Calculated properties

ZnAl4As4Se (R3m, no. 160) by DFT (r2SCAN) → elastic stiffness constant C13 36.97 GPa, elastic stiffness constant C33 146.2 GPa, elastic stiffness constant C44 36.66 GPa, ν_VRH 0.261, longitudinal sound velocity vl (polycrystalline) 5.671 km s⁻¹, speed of sound (shear waves, polycrystal) 3.226 km s⁻¹
Sn2TiS6 (P-31m, no. 162) by r2SCAN+rVV10 → elastic stiffness constant C13 11.69 GPa, elastic stiffness constant C33 30.63 GPa, elastic stiffness constant C44 9.16 GPa, ν_VRH 0.253
IrNi (I41/amd) by DFT (r2SCAN) → elastic stiffness constant C13 229.4 GPa, elastic stiffness constant C33 493.9 GPa, elastic stiffness constant C44 177.4 GPa, ν_VRH 0.297, longitudinal sound velocity vl (polycrystalline) 5.445 km s⁻¹, speed of sound (shear waves, polycrystal) 2.926 km s⁻¹
Cr5Rh (P4/mmm, no. 123) by DFT-PBEsol (remark: doubtful) → elastic stiffness constant C13 183.5 GPa, elastic stiffness constant C33 383.9 GPa, elastic stiffness constant C44 109.8 GPa, largest local spin magnetic moment μ_spin 0.995 μB, ν_VRH 0.287, longitudinal sound velocity vl (polycrystalline) 6.513 km s⁻¹
TiAu2 (P6/mmm, no. 191) by DFT (r2SCAN) → elastic stiffness constant C13 72.02 GPa, elastic stiffness constant C33 317.3 GPa, elastic stiffness constant C44 21.73 GPa, ν_VRH 0.389, longitudinal sound velocity vl (polycrystalline) 3.886 km s⁻¹, speed of sound (shear waves, polycrystal) 1.659 km s⁻¹
BaVMnP2 (I-4m2, no. 119) by rVV10 (remark: doubtful) → elastic stiffness constant C13 47.77 GPa, elastic stiffness constant C33 106.4 GPa, elastic stiffness constant C44 42.13 GPa, largest local spin magnetic moment μ_spin 2.524 μB, MAE per atom (> 0 for easy axis) 0.061 meV per atom, uniaxial magnetocrystalline anisotropy constant Ku (positive for easy axis) 0.487 MJ/m³
CV2 (P-3m1) by hybrid DFT (HSE06) → elastic stiffness constant C13 121.8 GPa, elastic stiffness constant C33 527.8 GPa, elastic stiffness constant C44 47.78 GPa, ν_VRH 0.362, longitudinal sound velocity vl (polycrystalline) 7.845 km s⁻¹, speed of sound (shear waves, polycrystal) 3.648 km s⁻¹
Gd4BiSbN4 (P4/mmm, no. 123), on the lattice of Gd4BiSbO4 by DFT-PBEsol → elastic stiffness constant C13 44.95 GPa, elastic stiffness constant C33 51.18 GPa, elastic stiffness constant C44 19.26 GPa, largest local spin magnetic moment μ_spin 6.698 μB, ν_VRH 0.336, longitudinal sound velocity vl (polycrystalline) 3.070 km s⁻¹
BeNa2GeO4 (I-4, no. 82) by DFT (r2SCAN) → elastic stiffness constant C13 72.99 GPa, elastic stiffness constant C33 90.08 GPa, elastic stiffness constant C44 70.03 GPa, ν_VRH 0.283, longitudinal sound velocity vl (polycrystalline) 6.537 km s⁻¹, speed of sound (shear waves, polycrystal) 3.594 km s⁻¹
TiNbSb (I4mm, no. 107) by hybrid DFT (HSE06) → elastic stiffness constant C13 91.79 GPa, elastic stiffness constant C33 340.2 GPa, elastic stiffness constant C44 85.91 GPa, ν_VRH 0.258, longitudinal sound velocity vl (polycrystalline) 5.886 km s⁻¹, speed of sound (shear waves, polycrystal) 3.363 km s⁻¹
CaPbSeS (P4mm) by DFT (r2SCAN) → elastic stiffness constant C13 18.52 GPa, elastic stiffness constant C33 127.5 GPa, elastic stiffness constant C44 21.50 GPa, ν_VRH 0.253, longitudinal sound velocity vl (polycrystalline) 4.188 km s⁻¹, speed of sound (shear waves, polycrystal) 2.410 km s⁻¹
HfRh (P4/mmm, no. 123), on the lattice of TiRh by DFT (r2SCAN) → elastic stiffness constant C13 323.7 GPa, elastic stiffness constant C33 419.3 GPa, elastic stiffness constant C44 90.19 GPa, ν_VRH 0.405, longitudinal sound velocity vl (polycrystalline) 5.222 km s⁻¹, speed of sound (shear waves, polycrystal) 2.085 km s⁻¹
Fe4CoPd2Ni (I4/mmm, no. 139) by DFT (r2SCAN) → elastic stiffness constant C13 159.6 GPa, elastic stiffness constant C33 250.2 GPa, elastic stiffness constant C44 94.45 GPa, largest local spin magnetic moment μ_spin 3.134 μB, orbital moment m_orb of the most strongly magnetic element 0.060 μB, ν_VRH 0.352
GdPdGe (P-62m) by DFT-PBEsol → elastic stiffness constant C13 89.50 GPa, elastic stiffness constant C33 161.3 GPa, elastic stiffness constant C44 57.88 GPa, largest local spin magnetic moment μ_spin 6.984 μB, ν_VRH 0.310, longitudinal sound velocity vl (polycrystalline) 4.250 km s⁻¹
NbIr2Co (P4/mmm, no. 123) by hybrid DFT (HSE06) → elastic stiffness constant C13 221.4 GPa, elastic stiffness constant C33 534.4 GPa, elastic stiffness constant C44 233.7 GPa, ν_VRH 0.238, longitudinal sound velocity vl (polycrystalline) 6.027 km s⁻¹, speed of sound (shear waves, polycrystal) 3.534 km s⁻¹
YFe2NiGa4 (R-3m, no. 166) by DFT-PBEsol → elastic stiffness constant C13 71.39 GPa, elastic stiffness constant C33 166.1 GPa, elastic stiffness constant C44 66.50 GPa, largest local spin magnetic moment μ_spin 0.250 μB, ν_VRH 0.285, longitudinal sound velocity vl (polycrystalline) 5.198 km s⁻¹
ScInTe2 (P-3m1, no. 164) by DFT-PBEsol → elastic stiffness constant C13 25.72 GPa, elastic stiffness constant C33 68.34 GPa, elastic stiffness constant C44 23.78 GPa, ν_VRH 0.272, longitudinal sound velocity vl (polycrystalline) 3.290 km s⁻¹, speed of sound (shear waves, polycrystal) 1.842 km s⁻¹
Ba2SbBr (R-3m, no. 166) by DFT-PBEsol → elastic stiffness constant C13 16.78 GPa, elastic stiffness constant C33 24.71 GPa, elastic stiffness constant C44 16.17 GPa, ν_VRH 0.264, longitudinal sound velocity vl (polycrystalline) 2.861 km s⁻¹, speed of sound (shear waves, polycrystal) 1.620 km s⁻¹
NaIrS2 (P-3m1, no. 164) by HISS → elastic stiffness constant C13 40.14 GPa, elastic stiffness constant C33 107.7 GPa, elastic stiffness constant C44 29.91 GPa, ν_VRH 0.267, longitudinal sound velocity vl (polycrystalline) 4.743 km s⁻¹, speed of sound (shear waves, polycrystal) 2.673 km s⁻¹
ZrIr (P4/mmm, no. 123) by DFT (r2SCAN) → elastic stiffness constant C13 177.5 GPa, elastic stiffness constant C33 315.6 GPa, elastic stiffness constant C44 54.18 GPa, ν_VRH 0.379, longitudinal sound velocity vl (polycrystalline) 4.567 km s⁻¹, speed of sound (shear waves, polycrystal) 2.019 km s⁻¹
Fe4Ir2GaSn (P-4m2) by DFT (r2SCAN) → elastic stiffness constant C13 181.2 GPa, elastic stiffness constant C33 207.2 GPa, elastic stiffness constant C44 111.3 GPa, largest local spin magnetic moment μ_spin 3.094 μB, ν_VRH 0.380, longitudinal sound velocity vl (polycrystalline) 4.576 km s⁻¹
TlCdSbBr6 (P312, no. 149) by DFT-PBEsol → elastic stiffness constant C13 12.61 GPa, elastic stiffness constant C33 15.10 GPa, elastic stiffness constant C44 7.05 GPa, ν_VRH 0.350, longitudinal sound velocity vl (polycrystalline) 2.199 km s⁻¹, speed of sound (shear waves, polycrystal) 1.056 km s⁻¹
BiSb5Te9 (P3m1, no. 156) by r2SCAN+D3(BJ) → elastic stiffness constant C13 18.51 GPa, elastic stiffness constant C33 33.53 GPa, elastic stiffness constant C44 21.23 GPa, ν_VRH 0.230
ordered Cd0.8Mg0.2S (I-4m2, no. 119) by DFT (r2SCAN) → elastic stiffness constant C13 54.79 GPa, elastic stiffness constant C33 72.94 GPa, elastic stiffness constant C44 26.85 GPa, ν_VRH 0.367, longitudinal sound velocity vl (polycrystalline) 4.478 km s⁻¹, speed of sound (shear waves, polycrystal) 2.051 km s⁻¹